We ran r²SCAN on an O atom (bonded to 2 Ga and 1 Zn; 3.98 Å from the defect) at interstitial H (charge -1; as H on metal; nearest metals Ga at 1.6 Å, Zn at 2.4 Å, Ga at 3.3 Å, Zn at 3.4 Å and Zn at 3.5 Å) in low-density a-InGaZnO₄ model with ρ = 4.75 g·cm⁻³ (remark: not checked against measurements; a learned potential made the glass; usually not the lowest form at this charge; without the cell's charged background, about 0.2 eV higher per unit of positive charge; with the core hole its sign may differ) and found that its initial-state O 1s binding energy relative to the average for oxygen in the defect-free film is 0.26 eV and its initial-state O 1s core-level binding energy shift relative to the same atom in the defect-free structure is -0.04 eV.